Computed values

an O vacancy with added N near the interface of amorphous Al2O3 on amorphous InGaZnO4, 0.7 Å into the amorphous InGaZnO4 from interface 2 by HISS (remark: one site in one model; a metastable level in HSE06; the passivant doesn't stay bonded at the defect; includes a wider rearrangement of the stack; an unsure charge correction; its depth differs with its charge; the same calculation in HSE06 missed its lab check) → defect level (+5/+4) above E_V of a-InGaZnO4 2.23 eV
N on O's site near the interface of amorphous SiO2 on amorphous InGaZnO4, 1.3 Å into the amorphous InGaZnO4 from interface 1 by r²SCAN (remark: one site in one model; the glass itself may hold the carrier; includes a wider rearrangement of the stack; an unsure charge correction; the same calculation in HSE06 missed its lab check) → defect level (+5/0) above E_V of a-InGaZnO4 1.19 eV, defect level (+5/-1) above E_V of a-InGaZnO4 1.21 eV
O_i near the a-HfO2/a-InGaZnO4 interface, 3.2 Å into the amorphous HfO2 from interface 2, bonded to 1 Hf + 1 O at charge +2, bonded to 1 Ga + 2 In + 1 Zn at charge -2 by HISS (remark: one site in one model; the defect moves or rebonds away from this site; not converged with the cell's size; its depth differs with its charge; the same calculation in HSE06 missed its lab check) → defect level (+2/0) above E_V of a-InGaZnO4 1.56 eV, defect level (0/-2) above E_V of a-InGaZnO4 2.35 eV